DFT results

Q: What does GGA-PBEsol give for a neutral Mg vacancy defect (VMg) (3-fold site) in Mg2AsBr [R3m, no. 160] (28-atom cell)?
A: The mean outward NN displacement Δr around the defect is -0.427 angstrom and the displacement d<sub>max</sub> of the most displaced host atom is 0.429 angstrom.

Q: What does vdW-DF give for AgAu [No. 166]?
A: The density of states within about 0.2 eV of the Fermi energy is 0.283 states/eV per atom and the mean magnitude of the group velocity on the Fermi surface is 13.74 10⁵ m/s.

Task: estimate the GGA-PBEsol result for a (110) film of NiAg (about 8 Å thick, with Au for the outermost Ag).
Answer: magnetic moment per atom 0.2 μB/atom

Q: What does r²SCAN give for a neutral Sb vacancy in Al4PAs2Sb [Pmm2] (32-atom cell)?
A: The total spin moment per cell is 0.999 μB.

Task: estimate the r2SCAN+D3(BJ) result for a neutral missing hafnium atom in ZrHfSe<sub>2</sub>Te<sub>2</sub> [No. 156] (24-atom supercell) (remark: doubtful: the cell, or its vacuum, may be too small for this result).
Answer: density of states within about 0.4 eV of the Fermi energy 0.202 states/eV per atom

Task: estimate the r²SCAN result for a neutral missing zinc atom in ordered Mg<sub>0.5</sub>Zn<sub>0.5</sub>O [No. 160] (28-atom supercell).
Answer: mean outward NN displacement Δr around the defect 0.235 angstrom and displacement d<sub>max</sub> of the most displaced host atom 0.261 angstrom

Task: estimate the PET-MAD-S 1.6 (machine-learned potential) result for neutral antisite indium on the hafnium sublattice in InHf<sub>3</sub>N<sub>4</sub> [No. 221] (64-atom cell, chemical potentials of the pure elements).
Answer: defect formation enthalpy ΔH<sub>f</sub> 4.4 eV

Q: What does r²SCAN give for the γ′-Ni<sub>3</sub>Ti(111) surface (slab thickness = 6.2 Å)?
A: The nearest-neighbor distance averaged over all atoms is 2.487 angstrom, the separation of the film's two opposite outermost atomic planes is 4.080 angstrom and the minimum atomic pair distance r<sub>min</sub> is 2.479 angstrom.